Calculated properties

Rb(AsF3)(BF4) (P2_13), gap: HSE06, wavelength: 193, thickness: 500
functional: r2SCAN with independent particles and HSE06's gap, at 193 nm
refractive index n at 193 nm (below the direct band gap): 1.54
birefringence Δn at 193 nm for a photon energy below the direct gap: 0.000

Li4Br3Cl (Pm-3m), gap: HSE06, wavelength: 193, thickness: 500
functional: r2SCAN+rVV10 with independent particles and HSE06's gap, at 193 nm
refractive index n at 193 nm (below the direct band gap): 2.30
birefringence Δn at 193 nm for a photon energy below the direct gap: 0.000